With r2SCAN (VASP), we obtain for Pb_Si at the (4,1) SF on (0001) in silicon carbide (No. 186) (4H polytype, Zhdanov numbers counted towards the Si face, charge 0) a Q_Bader(Pb), site nearest the fault plane of 1.1 e, a minimum Pb–C separation for the site nearest the fault plane of 2.146 Å, a Pb off-site displacement (site nearest the fault plane) of 0.00 Å, a QTAIM charge of Pb at a site remote from the fault of 1.1 e, a shortest nearest-neighbour distance d(Pb–C) at a site remote from the fault of 2.149 Å and a Pb off-site displacement (far from the fault plane) of 0.00 Å. Calculations on Pb on Ru's site at the intrinsic stacking fault on (111) in Ru (Fm-3m) with r2SCAN (VASP) yield a Q_Bader(Pb), site nearest the fault plane of 0.4 e, a minimum Pb–Ru separation for the site nearest the fault plane of 2.744 Å, a Pb off-site displacement (site nearest the fault plane) of 0.08 Å, a QTAIM charge of Pb at a site remote from the fault of 0.3 e, a shortest nearest-neighbour distance d(Pb–Ru) at a site remote from the fault of 2.786 Å and a Pb off-site displacement (far from the fault plane) of 0.00 Å. Calculations on single Pb atom on freestanding 1T-ZrS2 monolayer with two S vacancies at nearest sites on opposite faces (where it lands) with r2SCAN+rVV10 yield a QB(Pb) of 0.42 e and a nearest-neighbor Pb–Zr distance of 3.19 Å.